First-principles data

Task: estimate the PBEsol on HSE06 geometries result for the H_i-Cl_O complex in monoclinic zirconium dioxide (charge -1, spin 1/2, on the O site with 3 Zr at a mean 2.09 Å, about C1 symmetry, nucleus: Zr with 6 O at 2.12 to 2.30 Å and 1 Cl at 2.47 Å, with the most spin) (remark: hardly checked against measurements for such a metal; much of the isotropic part may be the PAW potential's error; the isotropic part is numerically unsure by about 3 MHz; the orbital term is left out, and may be large; the isotropic part lacks core polarization).
Answer: ⁹¹Zr Fermi contact term A_iso 43.2 MHz